Simulation summary

We ran PBE+D3(BJ) on VW<sub>3</sub>S<sub>8</sub> (P-6m2, hexagonal) (under biaxial strain of -1.5% in the (0001) plane) and found that its (0001) out-of-plane strain is 0.497 %.

When O3-type CrNaS<sub>2</sub> (under biaxial strain of -1% in the (0001) plane) is calculated with DFT-PBEsol, the (0001) out-of-plane strain is 0.796 %.